NaH [Fm-3m], -1.2% uniaxial strain along [001] by GGA-PBEsol → calculated smallest direct gap 4.529 eV
Ba3NAs [Pm-3m], +1% uniaxial strain along [111] by PBE0 → calculated smallest direct gap 0.870 eV
rhombohedral ordered Hg0.5Zn0.5S [R3m, no. 160] by GGA-PBE → calculated smallest direct gap 0.309 eV
BiSb3Te6, 2D sheet, +1% biaxial strain in its plane by HSE → calculated smallest direct gap 1.254 eV